Within rev-vdW-DF2, CH2 adsorbed on Ru(0001) precovered with 2.5 acac per nm² (1.59 nm² cell, acac: acetylacetonate) is found to have a shortest C–Ru bond length between adsorbate and surface of 2.07 angstrom, a shortest H–Ru bond length between adsorbate and surface of 1.88 angstrom and a maximum C-H bond length within the adsorbate of 1.19 angstrom.